First-principles data

Q: What does TASK give for KLaSe2 in #166?
A: The calculated direct gap E_g,dir is 3.954 eV.

Q: What does PBEsol give for ZrNb3C4 in Pm-3m?
A: The mean atomic volume is 11.4 A^3/atom.

Q: What does r²SCAN give for Si2N2O in #36 (ε = -1.5% along [001], all other strain components zero)?
A: The ⟨d_NN⟩ is 1.659 angstrom, the min. O–1NN distance is 1.625 angstrom and the distance from oxygen to the furthest atom in its first coordination sphere is 1.625 angstrom.

Task: estimate the PBEsol result for SrGeAs2O8 in #12 (with the lattice vectors of BaGeAs2O8).
Answer: lowest ω_opt(Γ) (< 0 if imaginary) -34.02 cm-1, mean electronic dielectric constant ε_∞ 3.333 and n_avg (long-wavelength limit, mean over directions) 1.826

Task: estimate the SG4 result for Ca3SeC3 in #187.
Answer: bulk modulus B 63 GPa

Task: estimate the PBEsol result for Fr2LuAgBr6 in #225.
Answer: elastic stiffness coefficient c44 9.33 GPa, ν_VRH 0.337, longitudinal wave speed c_L in a polycrystal 2.600 km/s, S-wave velocity of the polycrystalline material 1.289 km/s and Θ_D (elastic) 133.4 K

Task: estimate the r²SCAN result for LaCuGe in #187.
Answer: electrical resistivity at 300 K 73.9 μΩ cm

Q: What does PBEsol+SOC give for Mo2IrNi in #65?
A: The calculated VBM–CBM gap is 0.00 eV.

Q: What does GAM give for Mg3Y3PdSi2 in #189?
A: The calculated VBM–CBM gap is 0.00 eV.

Task: estimate the PBEsol result for RbK2CuSe2 in #139.
Answer: mean atomic volume 37.4 A^3/atom

Q: What does optB88-vdW give for HfZr3B4 in Cm?
A: The density of electronic states g(E) within roughly 0.2 eV on either side of the Fermi level is 0.703 states/eV per atom.

Task: estimate the PET-OMat-S (machine-learned potential) result for Y5B in #166.
Answer: Voigt–Reuss–Hill shear modulus 6.44 GPa, E_Hill 18.14 GPa, elastic stiffness coefficient c11 37.84 GPa, elastic stiffness coefficient c12 32.73 GPa, elastic stiffness coefficient c13 24.20 GPa and elastic stiffness coefficient c33 63.24 GPa

Q: What does PET-OMat-S (machine-learned potential) give for TiNbNi2Zn2 in #164 (uniaxial [1-100] strain of +2%)?
A: The mean atomic volume is 13.9 A^3/atom.

Task: estimate the WC result for CoIn2Cu in #123 (remark: not the ground state).
Answer: calculated VBM–CBM gap 0.00 eV

Q: What does PBE0 give for AgCuAlGaTe4 in I-4?
A: The mean atomic volume is 29.1 A^3/atom.

Task: estimate the r²SCAN result for Pb3SnSTe3 in #160.
Answer: calculated direct gap E_g,dir 0.687 eV

Q: What does PBEsol give for BaCuSn in P4/nmm?
A: The mean atomic volume is 27.6 A^3/atom.

Task: estimate the PET-OMAD-S (machine-learned potential) result for ZrTa3Al2C2 in #156.
Answer: elastic stiffness coefficient c44 127.8 GPa, ν_VRH 0.227, longitudinal wave speed c_L in a polycrystal 5.581 km/s, S-wave velocity of the polycrystalline material 3.318 km/s and Θ_D (elastic) 446.2 K

Task: estimate the r²SCAN result for InGa3P3Sb in #160 (with the lattice vectors of InAl3P3Sb).
Answer: lowest ω_opt(Γ) (< 0 if imaginary) 45.93 cm-1

Task: estimate the r²SCAN result for Ni2PbO4 in #227.
Answer: magnetic moment per atom 0.57 μ_B/atom

Q: What does HSE06 give for TlTaF6 in #166?
A: The lowest ω_opt(Γ) (< 0 if imaginary) is -30.17 cm-1.

Q: What does LDA give for GePTe3 in R-3 (+3% biaxial strain in the (0001) plane, other dimensions held)?
A: The strain energy is 15.87 meV per atom and the average in-plane normal stress (+ tensile, − compressive) is 2.859 GPa.

Task: estimate the r²SCAN result for ZrMo2CN2 in #107.
Answer: density 8.034 g/cc, ⟨d_NN⟩ 2.131 angstrom, unit-cell edge length a 3.107 angstrom, lattice parameter c 13.84 angstrom and average distance from the Mo site to its 6 nearest neighbors 2.257 angstrom

Task: estimate the r²SCAN result for LuScZnIn in #139 (under biaxial strain of +3% in the (110) plane, other dimensions fixed).
Answer: ⟨d_NN⟩ 3.042 angstrom, min. In–1NN distance 3.165 angstrom and distance from indium to the furthest atom in its first coordination sphere 3.652 angstrom

Q: What does AM05 give for Cu2ZnCl4 in #111?
A: The conduction-band effective mass is 0.34 m_e.

Task: estimate the PBEsol result for In4GaAsSb4 in #44 (biaxial ε_∥ = +1.2%, (001) plane).
Answer: mean atomic volume 32.4 A^3/atom

Task: estimate the SevenNet-0 (machine-learned potential) result for Au2Al2Se3S in #1.
Answer: mean atomic volume 21.9 A^3/atom

Q: What does HSE06+D3(BJ) give for YBiO2I2 in P4mm?
A: The calculated direct gap E_g,dir is 3.189 eV, the hole eff. mass (directional harmonic avg.) is 0.598 m_e, the Voigt–Reuss–Hill shear modulus is 28.97 GPa, the E_Hill is 70.86 GPa, the elastic stiffness coefficient c11 is 130.9 GPa and the elastic stiffness coefficient c12 is 40.11 GPa.

Task: estimate the PBEsol result for KMg3ZnPAs2 in #25.
Answer: calculated direct gap E_g,dir 1.090 eV

Q: What does HSE06 give for Lu3Ag2Al in P-3m1 (remark: doubtful: it includes the strain energy of another functional's geometry)?
A: The E_form is -0.37 eV per atom.

In experiments on InP (phase not stated) at ambient pressure, the band gap is 1.34 eV (direct, optical).
Task: estimate the HSE06 result for InP in #194 (at 2 gigapascals).
Answer: calculated VBM–CBM gap 0.00 eV

Q: What does PET-OMat-S+D3(BJ) (machine-learned potential) give for ordered GaP0.8As0.2 in #44 (remark: without LO-TO splitting)?
A: The maximum zone-center phonon frequency (no LO-TO splitting) is 384 cm-1.